Computed values

C49 zirconium disilicide, r2SCAN-relaxed structure, c < a < b; LAK + Boltzmann transport with a constant mean free path (remark: the same calculation in r2SCAN missed its lab check; so anisotropic that a polycrystal's value can lie far from the mean); 295 K Hall concentration (unsigned, from the mean Hall coefficient) 0.427 ×10²² cm⁻³; Hall mobility μ_H at 295 K per nanometer of mean free path 6.03 cm2/V·s
CsCl-type MgRh (No. 221), at the r2SCAN equilibrium geometry; PBEsol + Boltzmann transport with a constant mean free path (remark: the same calculation in r2SCAN missed its lab check); 295 K Hall concentration (unsigned, from the mean Hall coefficient) 6.02 ×10²² cm⁻³; Hall mobility μ_H at 295 K per nanometer of mean free path 1.36 cm2/V·s